DFT results

When 1T-TaS2 (space group P-3m1) (+2.4% uniaxial strain along [11-20]) is calculated with rVV10, the density of states within about 0.2 eV of the Fermi energy is 0.576 states/eV per atom, the average electron speed at the Fermi level is 4.753 10⁵ m/s, the E$_{strain}$ is 4.885 meV atom⁻¹ and the uniaxial stress (+ tensile, − compressive) is 3.147 GPa.
When CaPdAu4 (space group F-43m) is calculated with HSE06, the density of states within about 0.2 eV of the Fermi energy is 0.182 states/eV per atom.
We ran HISS+SOC on tetragonal MgHfZn (space group #129) and found that its density of states within about 0.2 eV of the Fermi energy is 0.426 states/eV per atom.
When tetragonal VAu$_{4}$ (space group #139) ((001) in-plane biaxial strain of +1.5%) is calculated with HSE03, the density of states within about 0.2 eV of the Fermi energy is 0.478 states/eV per atom, the E$_{strain}$ is 2.785 meV atom⁻¹ and the average in-plane stress (tensile positive) is 1.634 GPa.
When orthorhombic Ta$_{2}$VSi$_{2}$Ge (space group #65) is calculated with LDA, the density of states within about 0.2 eV of the Fermi energy is 0.555 states/eV per atom.
When Pd2Tl3 (space group P-3m1) is calculated with HSE06, the density of states within about 0.2 eV of the Fermi energy is 0.253 states/eV per atom.
We ran HSE06 on WFe3Si2 (space group P4/mmm) (-0.75% uniaxial strain along [100]) and found that its density of states within about 0.2 eV of the Fermi energy is 0.256 states/eV per atom, its E$_{strain}$ is 0.914 meV atom⁻¹ and its uniaxial stress (+ tensile, − compressive) is -3.744 GPa.
When Y5Mg (space group P-6m2) is calculated with optB86b-vdW, the density of states within about 0.2 eV of the Fermi energy is 1.789 states/eV per atom.
When V2CSn MAX phase (space group P63/mmc) is calculated with LDA, the density of states within about 0.2 eV of the Fermi energy is 0.736 states/eV per atom.
We ran vdW-DF2 on tetragonal Ti$_{3}$Cu$_{2}$ (space group #139) and found that its density of states within about 0.2 eV of the Fermi energy is 1.075 states/eV per atom.
When tetragonal Cu$_{3}$AsSe$_{4}$ (space group #121) (under +4.5% shear between [110] and [001]) is calculated with LDA, the density of states within about 0.2 eV of the Fermi energy is 0.345 states/eV per atom, the E$_{strain}$ is 4.688 meV atom⁻¹ and the σ$_{shear}$ is 1.562 GPa.
We ran revTPSS on rhombohedral SrRuPb$_{2}$O$_{6}$ (space group #148) and found that its density of states within about 0.2 eV of the Fermi energy is 0.280 states/eV per atom, its DOS spin polarization near E$_{F}$ is 54.78 % and its largest atomic spin magnetic moment is 1.332 μ_B.
We ran HSE06 on hexagonal YSi$_{2}$ (space group #191) (uniaxially strained by +2.4% along [1$\bar{1}$00]) and found that its density of states within about 0.2 eV of the Fermi energy is 0.478 states/eV per atom, its average electron speed at the Fermi level is 7.371 10⁵ m/s and its uniaxial stress (+ tensile, − compressive) is -5.337 GPa.
We ran SG4 on Mg3Pt2In (space group P4/mmm) and found that its density of states within about 0.2 eV of the Fermi energy is 0.265 states/eV per atom, its modulus of rigidity (Hill average) is 41.28 GPa, its VRH-averaged elastic modulus E is 106.1 GPa, its C11 is 185.3 GPa, its C12 is 29.78 GPa and its C13 is 53.10 GPa.
When tetragonal TiRhAl$_{2}$ (space group #99) is calculated with r2SCAN, the density of states within about 0.2 eV of the Fermi energy is 0.767 states/eV per atom, the average electron speed at the Fermi level is 2.370 10⁵ m/s, the C11 is 146.1 GPa, the C12 is 162.6 GPa, the C13 is 137.9 GPa and the C33 is 169.8 GPa.
When orthorhombic MoIr (space group #65) is calculated with HSE06, the density of states within about 0.2 eV of the Fermi energy is 0.611 states/eV per atom and the average electron speed at the Fermi level is 4.619 10⁵ m/s.
We ran MS2 on tetragonal BaGa$_{3}$Al (space group #107) and found that its density of states within about 0.2 eV of the Fermi energy is 0.284 states/eV per atom.
When orthorhombic SrYGa$_{2}$ (space group #38) is calculated with WC (remark: doubtful: the average over energy may be far from the value at the Fermi level itself, and can even change the other way), the density of states within about 0.2 eV of the Fermi energy is 0.733 states/eV per atom.
We ran rev-vdW-DF2 on tetragonal MnFe$_{7}$N$_{2}$ (space group #139) (remark: not the ground state) and found that its density of states within about 0.2 eV of the Fermi energy is 1.165 states/eV per atom, its DOS spin polarization near E$_{F}$ is -30.39 % and its largest atomic spin magnetic moment is 2.935 μ_B.
When tetragonal V$_{3}$S$_{2}$ (space group #139) (at 6 gigapascals) is calculated with optB88-vdW, the density of states within about 0.2 eV of the Fermi energy is 0.689 states/eV per atom.
We ran mBEEF on β1-Cu$_{3}$Al (uniaxially strained by +1% along [001]) and found that its density of states within about 0.2 eV of the Fermi energy is 0.254 states/eV per atom and its average electron speed at the Fermi level is 12.33 10⁵ m/s.
We ran optB88-vdW on tetragonal Ti$_{2}$Mo (space group #139) and found that its density of states within about 0.2 eV of the Fermi energy is 1.668 states/eV per atom and its average electron speed at the Fermi level is 2.522 10⁵ m/s.
When tetragonal KSnO$_{3}$ (space group #99) is calculated with PBEsol, the density of states within about 0.2 eV of the Fermi energy is 1.215 states/eV per atom, the C11 is 111.7 GPa, the C12 is 64.61 GPa, the C13 is 33.13 GPa, the C33 is 47.73 GPa and the C44 is 21.54 GPa.
When tetragonal Nb$_{2}$NiSi$_{2}$ (space group #127) is calculated with r²SCAN+rVV10, the density of states within about 0.2 eV of the Fermi energy is 0.555 states/eV per atom.